When monoclinic TaGaSeCl₄ (space group C2) (-1% [100] uniaxial strain) is calculated with r²SCAN+rVV10, the strain energy is 0.180 meV/atom and the stress along the uniaxial loading direction (positive for tension) is -0.221 GPa.